reaction RuCp2* → Ru(cyclo[CCHCHCHCH])(Cp)* + H* on Ru(0001) precovered with 1.3 (Cp) per nm², A = 1.59 nm²
functional: harmonic transition-state theory on optB88-vdW//rev-vdW-DF2
remark: the same calculation in rev-vdW-DF2 missed its lab check on clean surfaces' barriers; any barrier to entering the layer is left out; may be too fast, as any rise to the separated fragments isn't counted
log10 of the reaction probability per collision from the gas (300 °C, if the layer doesn't block it): 0.0

reaction Cu(dmap)2* → Cu(CH3N(CH3)CH2CH(CH2)O)(dmap)* + H* on Al-terminated θ-CuAl2(001) precovered with 21.9 Cu per nm², 1.83 nm² cell, dmap: 1-dimethylamino-2-propoxide
functional: harmonic transition-state theory on rev-vdW-DF2
remark: this method missed its lab check on clean surfaces' barriers; the layer has a lower arrangement that the search missed; the barrier may be far too high, as the path may not begin at the reactant's lowest pose; the surface itself rearranges; the layer rearranges into a lower form than its reference; the layer is metastable; may be too fast, as any rise to the separated fragments isn't counted
log10 of the reaction probability per collision from the gas (300 °C): 0.0

the reaction Ir(MeCp)(chd)* → Ir(cyclo[C(CH2)CHCHCHCH])(chd)* + H* on Ir(111) precovered with 1.2 (MeCp) per nm², 1.61 nm² cell, chd: 1,3-cyclohexadiene
functional: harmonic transition-state theory on optB88-vdW//rev-vdW-DF2
remark: the same calculation in rev-vdW-DF2 missed its lab check on clean surfaces' barriers; any barrier to entering the layer is left out; may be too fast, as any rise to the separated fragments isn't counted
log10 of the reaction probability per collision from the gas (300 °C, if the layer doesn't block it): -2.5

reaction Rh(cod)(Cp)* → Rh(cyclo[CCHCHCHCH])(cod)* + H* on Rh(111) precovered with 1.3 (Cp) per nm², 1.57 nm² cell, cod: 1,5-cyclooctadiene
functional: harmonic transition-state theory on rev-vdW-DF2
remark: this method missed its lab check on clean surfaces' barriers; any barrier to entering the layer is left out; may be too fast, as any rise to the separated fragments isn't counted
log10 of the reaction probability per collision from the gas (300 °C, if the layer doesn't block it): 0.0

the reaction MoO2I2* → MoOI2* + O* on Mo(111)
functional: harmonic transition-state theory on r2SCAN+rVV10//rev-vdW-DF2
remark: the same calculation in rev-vdW-DF2 missed its lab check on barriers; it probably has a faster way to split
log10 of the reaction probability per collision from the gas (300 °C): 0.0

breakup of surface-bound TiBr₄ into surface-bound TiBr₃ and Br fragments on (021)-oriented, Si-terminated C49 TiSi₂ (crystal axes chosen so that a < c < b)
functional: harmonic transition-state theory on RPBE//rev-vdW-DF2
remark: DFT didn't follow the whole path
log10 of the reaction probability per collision from the gas (300 °C): -9.6

Al(C₂H₅)₂I_ad → Al(C₂H₅)₂_ad + I_ad on Al-terminated γ-TiAl (110)
functional: harmonic transition-state theory on optB88-vdW//rev-vdW-DF2
remark: the same calculation in rev-vdW-DF2 missed its lab check on barriers; no saddle was found on the path; a reactant or product has no intact minimum; further bonds break past the saddle
log10 of the reaction probability per collision from the gas (300 °C): 0.0

reaction SiH2I2* → SiHI2* + H* on Si-terminated CoSi2(111) precovered with 4.0 (Cp) per nm², A = 1.49 nm²
functional: harmonic transition-state theory on RPBE//rev-vdW-DF2
log10 of the reaction probability per collision from the gas (300 °C, if the layer doesn't block it): -21.0